Simulation summary

r²SCAN (VASP, unrelaxed, cells: 2) gives the arsenic dopant replacing germanium at site 6 of atomic plane 4 (coordinated by 2 Ge and 2 Si) at the interface between Si₀.₅Ge₀.₅ and amorphous Ti₀.₅₀(Si,Ge)0.50, wide sample 6 a segregation energy E_seg from the bulk of -0.64 eV and a change in electron Schottky barrier height of -0.459 eV.